First-principles data

CdZn2F6 [Pnma], Al on Zn's site | a hydrogen-like model (on r2SCAN's band mass) (remark: a hydrogen-like estimate) | distance of the deepest charge transition level from the closer band edge, calculated with HSE06 0.09 eV | Al donor level below the conduction band minimum (HSE06) 0.09 eV
LuAcS3 [Cmcm], Br on S's site | a hydrogen-like model (on r2SCAN+rVV10's band mass) (remark: a hydrogen-like estimate) | distance of the deepest charge transition level from the closer band edge, calculated with HSE06 0.02 eV | Br donor level below the conduction band minimum (HSE06) 0.02 eV
Mg5SeS4 [I4/mmm], Br on the S site | a hydrogen-like model (on r2SCAN's band mass) (remark: a hydrogen-like estimate) | distance of the deepest charge transition level from the closer band edge, calculated with HSE06 0.02 eV | Br donor level below the conduction band minimum (HSE06) 0.02 eV
In2SbP [I-42d], Sn on the In site | a hydrogen-like model (on r2SCAN+rVV10's band mass) (remark: a hydrogen-like estimate) | distance of the deepest charge transition level from the closer band edge, calculated with HSE06 0.00 eV | Sn donor level below the conduction band minimum (HSE06) 0.00 eV